Computed values

Crystal, Symmetry, Case, Functional, Result
Na3CaYSe4, P-43m, -, DFT (PBEsol), unit-cell edge length a 6.481 angstrom
PtPdSi, F-43m, -, DFT (r2SCAN), unit-cell edge length a 5.694 angstrom
GeSiO4, I-4, "Al substituting for Ge, 1 in 5", DFT (PBE), unit-cell edge length a 5.071 angstrom; c-axis length 7.587 angstrom; mean dopant-site bond length (CN = 4) 1.753 angstrom; volume change per atom 2.962 %
ErPt5, Cmmm, -, DFT (PBEsol), unit-cell edge length a 5.280 angstrom; unit-cell edge length b 9.162 angstrom; c-axis length 4.392 angstrom; ρ 17.86 g/cc; average nearest-neighbor distance ⟨dNN⟩ 2.720 angstrom; average distance between Er and its 18 nearest neighbours 3.308 angstrom
YScAl2O6, R3, "Ge substituting for Sc, 1 in 4", DFT-LDA, unit-cell edge length a 5.139 angstrom; c-axis length 13.42 angstrom; mean dopant-site bond length (CN = 6) 2.093 angstrom; volume change per atom -0.009 %
TaNbAsP, Imm2, -, DFT (PBEsol), unit-cell edge length a 3.359 angstrom; unit-cell edge length b 3.389 angstrom; c-axis length 11.46 angstrom
Si2CGe, R3m, -, DFT (PBE), unit-cell edge length a 3.433 angstrom; c-axis length 18.07 angstrom; ρ 3.803 g/cc; average nearest-neighbor distance ⟨dNN⟩ 2.047 angstrom; minimum interatomic distance 1.917 angstrom
Zr3Ge3N8, C2, -, DFT (PBE), unit-cell edge length a 9.752 angstrom; unit-cell edge length b 7.583 angstrom; c-axis length 6.843 angstrom